Calculated properties

r2SCAN run on tetragonal Rb2KInF6 finished: mean Bader basin volume (Rb) = 27.2 Å³, mean Bader basin volume (K) = 18.3 Å³, mean Bader basin volume (In) = 11.0 Å³, mean Bader basin volume (F) = 17.2 Å³
r2SCAN run on tetragonal Ti2Ni9Cu (space group P4/mmm, tetragonal) finished: mean Bader basin volume (Ti) = 8.8 Å³, mean Bader basin volume (Ni) = 11.8 Å³, mean Bader basin volume (Cu) = 10.7 Å³
r2SCAN run on monoclinic SrRh3As2 (space group C2/m, monoclinic) finished: mean Bader basin volume (Sr) = 16.6 Å³, mean Bader basin volume (Rh) = 17.8 Å³, mean Bader basin volume (As) = 17.6 Å³
r2SCAN run on tetragonal Ba2Pt4Ga3Ge (space group P-4m2, tetragonal) finished: mean Bader basin volume (Ba) = 23.7 Å³, mean Bader basin volume (Pt) = 25.1 Å³, mean Bader basin volume (Ga) = 14.9 Å³, mean Bader basin volume (Ge) = 17.1 Å³
r2SCAN run on cubic PdSbTe (space group P213, cubic) finished: mean Bader basin volume (Pd) = 19.4 Å³, mean Bader basin volume (Sb) = 24.5 Å³, mean Bader basin volume (Te) = 28.3 Å³
r2SCAN+rVV10 run on C16H18Cl2O2Sn (space group P-1) finished: mean Bader basin volume (Sn) = 15.1 Å³, mean Bader basin volume (H) = 6.7 Å³, mean Bader basin volume (C) = 10.6 Å³, mean Bader basin volume (O) = 12.6 Å³, mean Bader basin volume (Cl) = 34.7 Å³
r2SCAN run on hexagonal Sc10Ga3Bi3 (space group P-62m, hexagonal) finished: mean Bader basin volume (Sc) = 14.7 Å³, mean Bader basin volume (Ga) = 33.7 Å³, mean Bader basin volume (Bi) = 37.8 Å³
r2SCAN run on orthorhombic Ag(OH)F (space group P212121, orthorhombic) finished: mean Bader basin volume (Ag) = 15.5 Å³, mean Bader basin volume (O) = 13.2 Å³, mean Bader basin volume (H) = 1.4 Å³, mean Bader basin volume (F) = 13.5 Å³
r2SCAN run on cubic Al2CrS4 (space group Fd-3m, cubic) finished: mean Bader basin volume (Al) = 4.7 Å³, mean Bader basin volume (Cr) = 14.0 Å³, mean Bader basin volume (S) = 26.2 Å³
r2SCAN run on monoclinic RhPt3Cu (space group P21/m, monoclinic) finished: mean Bader basin volume (Rh) = 13.7 Å³, mean Bader basin volume (Pt) = 16.1 Å³, mean Bader basin volume (Cu) = 10.1 Å³
r2SCAN run on W2N (space group P63/mmc) finished: mean Bader basin volume (W) = 13.7 Å³, mean Bader basin volume (N) = 8.9 Å³
r2SCAN run on tetragonal Mg2TiRh4In (space group P4/mmm, tetragonal) finished: mean Bader basin volume (Mg) = 5.0 Å³, mean Bader basin volume (Ti) = 9.5 Å³, mean Bader basin volume (Rh) = 21.2 Å³, mean Bader basin volume (In) = 15.8 Å³